DFT results

Calculations on HfGeO4 (space group I4_1/amd) with LDA (remark: doubtful: it includes the strain energy of another functional's geometry) yield an energy of formation of -2.99 eV per atom. With PET-OMAD-S+D3(BJ) (machine-learned potential), we obtain for Ir2Te3 (space group Pbcn) an energy of formation of -0.15 eV per atom. Calculations on SrCu2O3 (space group Pmmn) with HSE06 (remark: doubtful: it includes the strain energy of another functional's geometry) yield an energy of formation of -1.29 eV per atom. With r2SCAN, we obtain for HfTiSiGeO8 (space group Imm2) an energy of formation of -2.90 eV per atom. Calculations on Rb4AuBr2Cl (space group P2/m) with PBEsol yield an energy of formation of -1.43 eV per atom. With PBEsol, we obtain for Ag2Cu4Al (space group R3m) an energy of formation of 0.06 eV per atom. With revTPSS, we obtain for ordered InSe0.5S0.5 (space group Pmn2_1) (remark: doubtful: it includes the strain energy of another functional's geometry) an energy of formation of -0.47 eV per atom. Calculations on H4MnS2Cl2 (space group C2/m) with r2SCAN+D3(BJ) yield an energy of formation of -0.66 eV per atom. Calculations on ordered Mg0.25Hg0.75Se0.25Te0.75 (space group Pmm2) with PBEsol yield an energy of formation of -0.35 eV per atom. With HSE06, we obtain for Mg3RhCu2 (space group P-3m1) (remark: doubtful: it includes the strain energy of another functional's geometry) an energy of formation of -0.29 eV per atom. With optB88-vdW, we obtain for Sr2Pt3ZnGe4 (space group P-4m2) (remark: doubtful: it includes the strain energy of another functional's geometry) an energy of formation of -0.72 eV per atom. With PBEsol, we obtain for Co2Pt3 (space group I4/mmm) an energy of formation of -0.08 eV per atom. With HSE06, we obtain for KAgCO3 (space group Ibca) an energy of formation of -1.35 eV per atom. With PET-MAD-S 1.6 (machine-learned potential), we obtain for Au3CuIn (space group P21/c) an energy of formation of -0.09 eV per atom. Calculations on Ba3Zn4Ge2 (space group C2/m) with r2SCAN yield an energy of formation of -0.44 eV per atom. Calculations on V18Cu2NiP3 (space group P3) with vdW-DF2 (remark: doubtful: it includes the strain energy of another functional's geometry) yield an energy of formation of -0.14 eV per atom. Calculations on HfZr2Co9 (space group R-3m) with PBEsol yield an energy of formation of -0.29 eV per atom. With rev-vdW-DF2, we obtain for ordered LaIn0.5Ga0.5 (space group Fm-3m) (remark: doubtful: it includes the strain energy of another functional's geometry) an energy of formation of -0.53 eV per atom. With LDA, we obtain for ordered In0.5GaAl0.5NP (space group P1) (remark: doubtful: it includes the strain energy of another functional's geometry) an energy of formation of -0.43 eV per atom. With LDA, we obtain for SrNi2P2 (space group I4/mmm) (remark: doubtful: it includes the strain energy of another functional's geometry) an energy of formation of -0.88 eV per atom. Calculations on Rh5Pt4 (space group I4/mmm) with r2SCAN+SOC (remark: doubtful: it includes the strain energy of another functional's geometry) yield an energy of formation of -0.02 eV per atom. Calculations on tetragonal YNbO4 with LAK (remark: doubtful: it includes the strain energy of another functional's geometry) yield an energy of formation of -3.59 eV per atom. With MS1, we obtain for TiV4Pt5 (space group P4/mmm) (remark: doubtful: it includes the strain energy of another functional's geometry) an energy of formation of -0.78 eV per atom. Calculations on Ni3Sn2Bi (space group Cmcm) with TM (remark: doubtful: it includes the strain energy of another functional's geometry) yield an energy of formation of -0.24 eV per atom.